Calculations on hexagonal Sn2CuAu [P-6m2, no. 187] ((0001) in-plane biaxial strain of +1.6%, no out-of-plane cell relaxation) with PBE yield a density of states within about 0.2 eV of the Fermi energy of 0.369 states/eV per atom, an energy relative to the unstrained structure of 5.090 meV per atom and an avg. in-plane stress (+ = tension) of 2.434 GPa.
With r2SCAN, we obtain for monoclinic V2Ti2Si3Ge [Pm, no. 6] (+2% axial strain in the [010] direction) a density of states within about 0.2 eV of the Fermi energy of 0.648 states/eV per atom, an energy relative to the unstrained structure of 3.345 meV per atom and a uniaxial stress (tension positive) of 3.712 GPa.
Calculations on orthorhombic TiWHfN3 [Imm2, no. 44] with PBEsol yield a density of states within about 0.2 eV of the Fermi energy of 0.382 states/eV per atom.
With PBEsol, we obtain for monoclinic Ni3FeB4 [Cm, no. 8] a density of states within about 0.2 eV of the Fermi energy of 0.387 states/eV per atom, a degree of spin polarisation around EF of 19.65 % and a max. atomic spin moment ms of 0.434 μ_B.
With r2SCAN, we obtain for cubic perovskite WSrO3 (in the unit cell of BaWO3) a density of states within about 0.2 eV of the Fermi energy of 0.350 states/eV per atom, a Voigt–Reuss–Hill shear modulus of 74.78 GPa, a Young's modulus E in the Hill approximation of 196.0 GPa, an elastic stiffness coefficient c11 of 331.7 GPa, an elastic stiffness coefficient c12 of 93.03 GPa and an elastic stiffness coefficient c44 of 54.18 GPa.
Calculations on tetragonal SnGePb6 [P-42m, no. 111] (-0.75% (001) biaxial strain) with PBE yield a density of states within about 0.2 eV of the Fermi energy of 0.279 states/eV per atom, an energy relative to the unstrained structure of 0.389 meV per atom and an avg. in-plane stress (+ = tension) of -0.231 GPa.
Calculations on TiZrC2 [P4/mmm] with LDA yield a density of states within about 0.2 eV of the Fermi energy of 0.158 states/eV per atom and a mean carrier speed at the Fermi energy of 4.832 10⁵ m/s.
With PBEsol, we obtain for rhombohedral Hg5STe4 [R3m, no. 160] (in the unit cell of Cd5STe4) (remark: doubtful) a density of states within about 0.2 eV of the Fermi energy of 0.053 states/eV per atom.
Calculations on cubic NbO [Pm-3m, no. 221] (+2% (001) biaxial strain) with PBE yield a density of states within about 0.2 eV of the Fermi energy of 0.424 states/eV per atom, an energy relative to the unstrained structure of 16.89 meV per atom and an avg. in-plane stress (+ = tension) of 10.29 GPa.
With PBEsol, we obtain for TiCoNi2Al2 [P3m1] (+2% biaxial strain in the (0001) plane) a density of states within about 0.2 eV of the Fermi energy of 0.813 states/eV per atom, an energy relative to the unstrained structure of 11.54 meV per atom and an avg. in-plane stress (+ = tension) of 7.346 GPa.
Calculations on PtSn4 [Ccce] with PBEsol yield a density of states within about 0.2 eV of the Fermi energy of 0.346 states/eV per atom.
Calculations on tetragonal IrLuKO4 [I4mm, no. 107] with PBE yield a density of states within about 0.2 eV of the Fermi energy of 0.624 states/eV per atom.
Calculations on GaAlSb2 [C2/m] (-1% biaxial strain in the (001) plane) with SCAN (remark: doubtful: the k-mesh, or the interpolation on it, may be too coarse) yield a density of states within about 0.2 eV of the Fermi energy of 0.335 states/eV per atom and a mean carrier speed at the Fermi energy of 10.08 10⁵ m/s.
With PBEsol, we obtain for monoclinic Sn2Ni3Ag2 [Cm, no. 8] (-4.5% (010) biaxial strain) a density of states within about 0.2 eV of the Fermi energy of 0.569 states/eV per atom, an energy relative to the unstrained structure of 36.69 meV per atom and an avg. in-plane stress (+ = tension) of -8.910 GPa.
With PBE, we obtain for Pb2BiNbO6 [P4/mmm] a density of states within about 0.2 eV of the Fermi energy of 0.220 states/eV per atom.
Calculations on tetragonal Pd2LaP2 [I4/mmm, no. 139] with AM05 yield a density of states within about 0.2 eV of the Fermi energy of 0.296 states/eV per atom.